We ran rev-vdW-DF2 on Ti2Cu3 (space group C2/m) and found that its density of states N(E) averaged over approximately E$_F$ ± 0.2 eV is 0.768 states/eV per atom. We ran PBEsol on Nb$_4$C$_3$ (space group I4/mmm) and found that its phonon-limited basal-plane resistivity at 300 K is 34.98 micro-ohm cm, its 300 K lattice-scattering resistivity along c is 87.33 micro-ohm cm, its electron-phonon coupling parameter is 0.670 and its electronic mean free path ℓ at 300 K is 4.076 nm.